DFT results

| compound | symmetry | system | experiment | theory | n_BSE(589 nm) |
|---|---|---|---|---|---|
| MgO | Fm-3m | +2% strain applied along the [001] axis | unstrained MgO (Fm-3m): refractive index 1.7 (approximate) | G0W0+BSE | 1.754 |